First-principles data

Calculations on GeS3 in P21/m, No. 11 (wavelength: 450) with DFT-HSE06 yield an index of refraction at λ = 450 nm (HSE06) of 3.24 and a birefringence at 450 nm from the HSE06 band structure of 0.465.